Computed values

formula & symmetry & system & method & result \\
\hline
Al1 Lu2 Ni2 & Immm, No. 71 & (0 1 3) facet, spin-unpolarized & DFT (LDA) & surface energy 1.71 J/m2 \\
VS4I & P-1 & - & DFT-r2SCAN & elongation of the equilibrium shape 4.47; share of the equilibrium shape on its main form of face 54 % \\
Mg1 Ni6 Si4 & R-3m, No. 166 & (10-14) facet, spin-unpolarized & DFT-r2SCAN & surface energy 1.59 J/m2 \\
BaBiO2(NO3) & Cm & (131) surface & DFT-r2SCAN & surface energy 0.42 J/m2 \\